Calculated properties

Crystal & Symmetry & System & Theory & Theoretical band gap [eV] & lab value \\
\hline
NbRu3 & I4/mmm & (100) surface, 7.7 Å film & optB88-vdW & 0.00 & bulk NbRu3 (phase not stated): band gap 0 eV (a metal, no gap) \\